DFT results

With r2SCAN, we obtain for RbCr5S8 (space group C2/m) a VB1–VB2 splitting in the spin channel of the VBM of 0.09 eV.
Calculations on Fe2TiTe3 (space group P21/m) with r2SCAN+rVV10 yield a Fe 3d PDOS at EF (states/eV/Fe atom) of 0.19, a Ti 3d PDOS at EF (states/eV/Ti atom) of 0.46, a Te 5s PDOS at EF (states/eV/Te atom) of 0.003 and a Te 5p PDOS at EF (states/eV/Te atom) of 0.14.